DFT results

r²SCAN gives Te at the S position (site 2 of 2) in a sheet of HfS2Br2 (on 1 of 12 sublattice sites) a substitution energy of 0.97 eV. r2SCAN+SOC predicts that Al at the Si position (next to 6 Pd and 3 Zr) in ZrPdSi in P31m, #157 (on 1 of 9 sublattice sites) (remark: doubtful: it includes the strain energy of another functional's geometry) has a substitution energy of 0.47 eV.